## rutile NiO$_2$
r2SCAN results
V/N: 8.7 Å3/atom

## La4Ni5Ru (C2/m)
r2SCAN results
V/N: 19.3 Å3/atom

## AlMo$_5$O$_9$ (P$\bar{3}$)
r²SCAN+U results
V/N: 11.4 Å3/atom

## Mn$_4$Rh$_2$IrGa (I$\bar{4}$m2)
r2SCAN results
V/N: 13.9 Å3/atom

## AgGa4P3Se2 (C2/c)
r²SCAN+rVV10 results
V/N: 21.4 Å3/atom

## Y4O5 (C2/m)
r2SCAN results
V/N: 15.8 Å3/atom

## FeBi (P4/nmm)
r²SCAN+rVV10 results
V/N: 23.2 Å3/atom

## SrTiNb$_2$N$_5$ (P4/nbm)
r2SCAN results
V/N: 12.7 Å3/atom